Calculated properties

Formula & Case & Functional & Remark & Result \\
\hline
a-Si$_{0.7}$Hf$_{0.3}$O$_2$ gate dielectric on 4H-SiC & - & dielectric-dependent PBE0 & a learned potential made the glass & calculated insulator gap 8.446 eV \\
type-A CoSi$_2$ contact on Si(111), CoSi$_2$(111)∥Si(111), with As dopant atoms on interfacial Si sites & 1.95×10¹⁴ per cm² & r2SCAN & the contact is strongly strained; an idealized interface; this method failed its lab check & energy relative to the main interface site (in place of Si, in the interior of Si) 0.30 eV; energy relative to the main interface site (in place of Si, in the sixth atomic layer of Si) 0.23 eV; energy relative to the main interface site (in place of Si, in the third atomic layer of Si) 0.06 eV; energy relative to the main interface site (in place of Si, in the second atomic layer of Si) 0.00 eV; energy relative to the main interface site (in place of Si, in the first atomic layer of Si) 0.09 eV; energy relative to the main interface site (in place of Si, in the first atomic layer of CoSi2) 0.67 eV \\
gallium phosphide (100)/zinc germanium phosphide (100) heterojunction, fit 3 & - & r2SCAN+rVV10 with dielectric-dependent hybrid r2SCAN band edges & not checked against measurements & valence offset (film less substrate) -0.16 eV; conduction offset (film less substrate) 0.27 eV \\
Pm-3m ThTe(110) on Pnma LaYO3(110) & - & r2SCAN+rVV10 & this method failed a lab check: work of separation & work of separation 1.54 J/m² \\
NiSi$_2$(001)/Si(001) interface with Ir substituted for Ni & 1.69×10¹⁴ per cm² & HSE06 & an idealized interface; the same calculation in r2SCAN failed its lab check & energy relative to the main interface site (in place of Ni, in the third atomic layer of NiSi2) 0.00 eV; energy relative to the main interface site (in place of Ni, in the interior of NiSi2) -0.15 eV \\
Pmn21 Cu2ZnSiS4(010) on R3m InSe(0001) & - & r2SCAN+rVV10 & - & work of separation 0.26 J/m²; shortest distance across 3.45 Å; interface dipole -0.03 eV \\
PbZr$_{0.25}$Ge$_{0.75}$O$_3$/lead titanate heterojunction, pseudomorphic on GdScO$_3$(001) & - & a dielectric-dependent hybrid + spin-orbit coupling & this method failed a lab check: barrier for electrons & electron barrier from the first layer into the second -0.367 eV \\
VRh/c-BN(110) & - & r2SCAN with HSE06 band edges & this method failed its lab check & electron barrier 3.03 eV; hole barrier 2.75 eV \\
InAsP (P content 93.75%)/InAsP (P content 31.25%) heterojunction, pseudomorphic on InP(001) & - & HSE06 + spin-orbit coupling & - & electron barrier from the first layer into the second -0.295 eV; hole barrier from the first layer into the second -0.383 eV; calculated first layer's gap 1.309 eV; calculated second layer's gap 0.631 eV \\
Zr$_3$AlN(001)/barium zirconate (110) & - & r2SCAN+rVV10 with HSE06 band edges & this method failed a lab check: a barrier's change between two metals on one substrate & electron barrier 0.54 eV; hole barrier 4.14 eV \\
Mo(110) on HfO2(001) (tetragonal zirconia structure) & - & r2SCAN+rVV10 & - & spacing 1.68 Å \\
sodium chloride (100)/tellurium(10-10) heterojunction & - & r2SCAN+rVV10 with HSE06 band edges & - & valence offset (film less substrate) -2.91 eV; conduction offset (film less substrate) 3.36 eV \\
SrNbO$_3$(100)/gadolinium scandate (001) & - & r2SCAN+rVV10 with HSE06 band edges & this method failed a lab check: a barrier's change between two metals on one substrate; 4f levels left out & electron barrier 2.30 eV; hole barrier 3.99 eV \\
tantalum(110) in contact with silicon nitride (10−10) (β-silicon nitride type) & - & r2SCAN+rVV10 & - & spacing 1.82 Å \\
tungsten disilicide/boron phosphide (110) & - & r2SCAN with HSE06 band edges & this method failed a lab check: a barrier's change between two contacts on one III–V crystal; this method failed a lab check: a barrier's change between two nitrides or other such compounds on Si or Ge & electron barrier 1.42 eV; hole barrier 0.52 eV \\
cobalt monoboride (001) on top of ferroelectric orthorhombic zirconia(100) & - & r2SCAN+rVV10 & this method failed a lab check: work of separation & work of separation 1.75 J/m² \\
Er$_3$Si$_5$/silicon(110), with In segregated at the interface & - & r2SCAN with HSE06 band edges & this method failed its lab check; 4f levels left out & electron barrier 0.60 eV; hole barrier 0.52 eV \\
VRh$_3$/N-terminated diamond(100) & - & r2SCAN & - & interface energy 2.84 J/m² \\
ytterbium/H-terminated diamond(111) & - & r2SCAN with HSE06 band edges & this method failed its lab check & electron barrier 3.67 eV; hole barrier 1.63 eV \\
rubidium telluride (111)/rhombohedral gallium oxide (0001) heterojunction & - & r2SCAN+rVV10 with HSE06 band edges & - & valence offset (film less substrate) 3.61 eV; conduction offset (film less substrate) 1.50 eV \\
In0.8125Ga0.1875Sb/InAs0.25Sb0.75 on InAs0.25Sb0.75(001) & - & HSE06 + spin-orbit coupling & a layer has next to no gap & electron barrier from the first layer into the second -0.265 eV; hole barrier from the first layer into the second 0.115 eV; calculated first layer's gap 0.099 eV; calculated second layer's gap -0.051 eV \\
Hf$_3$Si$_2$/silicon(100), with S segregated at the interface & - & r2SCAN & - & interface energy 0.73 J/m² \\
a-Nb$_{0.9}$Si$_{0.1}$O$_{2.45}$ gate dielectric on gallium nitride & - & r2SCAN with hybrid band edges & a learned potential made the glass; this method failed a lab check: barrier for electrons & electron barrier 0.901 eV \\
calcium hydride (011) on top of rubidium fluoride (100) & - & r2SCAN+rVV10 & - & work of separation 0.48 J/m²; shortest distance across 2.34 Å; interface dipole 2.37 eV \\